Q: What does HSE06+BSE give for Lu2Si2O7 in C2/m (+1.5% biaxial strain in the (100) plane) (remark: doubtful)?
A: The lowest direct exciton binding energy is 0.961 eV, the E_opt (first bright exciton) is 5.542 eV and the 589 nm refractive index with excitonic contributions included is 1.843.
As measured, Lu2Si2O7 (C2/m) has a refractive index of 1.74 (Ce-doped).

Q: What does r2SCAN meta-GGA give for Zr5Ru3 in P4/mmm (-2.25% uniaxial strain along [110], other dimensions held)?
A: The lowest optical-branch frequency at the BZ center (negative for an imaginary mode) is 62.84 1/cm.

Task: estimate the r2SCAN meta-GGA result for BaCuZnAl in R3m.
Answer: electrical resistivity at 300 K 31.1 uOhm cm

Task: estimate the DFT (PBEsol) result for Ca2HfZrSbP3 in Pm (at 2 GPa).
Answer: lowest optical-branch frequency at the BZ center (negative for an imaginary mode) 85.20 1/cm

Q: What does r2SCAN meta-GGA give for Cu2CdSiSe4 in Pmn21 (+3% uniaxial strain along [010])?
A: The V/N is 22.7 Å3/atom.

Q: What does DFT-LDA give for Sr2Pt2Al in Immm (on the lattice of Sr2Pt2Sn)?
A: The theoretical E_g is 0.00 eV.

Task: estimate the MACE-MPA-0 (machine-learned potential) result for Ag2CuPSe4 in I-4.
Answer: second-order elastic constant C44 14.76 GPa, ν_H 0.379, polycrystalline longitudinal elastic wave velocity v_l 3.444 km s⁻¹, speed of sound (shear waves, polycrystal) 1.523 km s⁻¹ and Debye temperature Θ_D from the average sound velocity 177.5 K

Q: What does HSE06 hybrid DFT give for CaFe2Si2 in I4/mmm (+2% uniaxial strain along [100], other dimensions held)?
A: The theoretical E_g is 0.00 eV.